DFT results

Q: What does PBEsol give for SrAg5 (space group P6/mmm) (-3% biaxial strain in the (11-20) plane) (remark: without LO-TO splitting)?
A: The highest zone-center phonon is 212 cm-1.

Q: What does PET-OMAD-S (machine-learned potential) give for ordered MgS0.5Te0.5 (space group R3m) (remark: without LO-TO splitting)?
A: The highest zone-center phonon is 362 cm-1.

Task: estimate the r2SCAN result for MgHfPtZn (space group F-43m) (at 5 GPa) (remark: without LO-TO splitting).
Answer: highest zone-center phonon 287 cm-1

Task: estimate the r2SCAN result for Pb2CuO2F2 (space group I4/mmm) (remark: without LO-TO splitting).
Answer: highest zone-center phonon 601 cm-1

Q: What does HSE06 give for Mn3PdC (space group Pm-3m) (remark: not the ground state; without LO-TO splitting)?
A: The highest zone-center phonon is 586 cm-1.

Q: What does PBEsol give for Ag2HgGeSSe3 (space group Cm) (-0.5% biaxial strain in the (001) plane) (remark: without LO-TO splitting)?
A: The highest zone-center phonon is 341 cm-1.

Task: estimate the PET-OMat-S (machine-learned potential) result for Nb6Cu3Ag (space group Amm2) (-0.75% biaxial strain in the (010) plane) (remark: without LO-TO splitting).
Answer: highest zone-center phonon 243 cm-1

Q: What does PBEsol give for BaAlCuAs2 (space group I-4m2) (remark: without LO-TO splitting)?
A: The highest zone-center phonon is 341 cm-1.

Q: What does HSE12s give for Ni2GeO4 (space group Fd-3m) (at 4 GPa) (remark: without LO-TO splitting)?
A: The highest zone-center phonon is 822 cm-1.

Q: What does PET-OMAD-S (machine-learned potential) give for D019 TiAl3 (remark: without LO-TO splitting)?
A: The highest zone-center phonon is 361 cm-1.

Q: What does PBEsol give for ZrTaAs2 (space group P-6m2) (remark: without LO-TO splitting)?
A: The highest zone-center phonon is 270 cm-1.

Q: What does PBEsol give for Sc2Se2Te (space group Immm) (remark: without LO-TO splitting)?
A: The highest zone-center phonon is 253 cm-1.